Simulation summary

According to r2SCAN, a germanium-for-indium substitution in Ag3In [C2/m] (1 of 8 replaced) has a density of states N(E) averaged over approximately EF ± 0.4 eV of 0.299 states/eV per atom.
According to PBEsol, Na substituting for Ir in fcc Ir [Fm-3m] (1 in 27) has a density of states N(E) averaged over approximately EF ± 0.4 eV of 0.946 states/eV per atom.
At the WC level, a neutral palladium vacancy in 1T-palladium diselenide (27-atom host supercell) shows a density of states N(E) averaged over approximately EF ± 0.4 eV of 0.471 states/eV per atom.
According to r2SCAN+SOC, neutral nitrogen at an interstitial site in Mo4Pt3Ag [Cmm2] (32-atom host supercell) has a density of states N(E) averaged over approximately EF ± 0.4 eV of 0.596 states/eV per atom.
According to r2SCAN+D3(BJ)-ATM, a neutral Zn-on-Rh antisite in RhCu2Zn5 [C2/m] (32-atom cell) has a density of states N(E) averaged over approximately EF ± 0.4 eV of 0.272 states/eV per atom.
According to HSE03, a lead-for-titanium substitution in cubic Laves phase TiCo2 (1 of 8 replaced) has a density of states N(E) averaged over approximately EF ± 0.4 eV of 0.948 states/eV per atom.
At the HISS level, a neutral Ga-on-Ti antisite in TiIr2Ga [P4/mmm] (32-atom cell) shows a density of states N(E) averaged over approximately EF ± 0.4 eV of 0.236 states/eV per atom.
At the PBEsol level, a neutral germanium vacancy in Ti6PtGe2 [P-62m] (27-atom host supercell) shows a density of states N(E) averaged over approximately EF ± 0.4 eV of 1.113 states/eV per atom.
According to HSE06, LaPt4Ni [P-31m] has a density of states N(E) averaged over approximately EF ± 0.4 eV of 0.531 states/eV per atom.
According to r2SCAN, V10Mn [C2/m] has a density of states N(E) averaged over approximately EF ± 0.4 eV of 1.364 states/eV per atom.
According to BEEF-vdW, neutral carbon at an interstitial site in Ti3RhZn2 [P4mm] (24-atom host supercell) has a density of states N(E) averaged over approximately EF ± 0.4 eV of 0.864 states/eV per atom.
According to vdW-DF3-opt1, Ti4SiN2 [Cmcm] has a density of states N(E) averaged over approximately EF ± 0.4 eV of 0.521 states/eV per atom.
At the r2SCAN level, a cadmium-for-aluminum substitution (4-fold site) in LaAl [Cmcm] (Cd doping level: 6.25%) shows a density of states N(E) averaged over approximately EF ± 0.4 eV of 0.612 states/eV per atom.
At the rVV10 level, a selenium-for-tellurium substitution (site 3 of 3) in zirconium tritelluride [P21/m] (1 of 24 replaced) shows a density of states N(E) averaged over approximately EF ± 0.4 eV of 0.340 states/eV per atom.
According to MS0, a neutral S interstitial in HfTaSSe3 [P3m1] (24-atom cell) (remark: doubtful: the average over energy may be far from the value at the Fermi level itself, and can even change the other way) has a density of states N(E) averaged over approximately EF ± 0.4 eV of 0.243 states/eV per atom.
According to r2SCAN, P substituting for Te in Nb3Te [Pm-3n] (1 in 8) has a density of states N(E) averaged over approximately EF ± 0.4 eV of 0.465 states/eV per atom.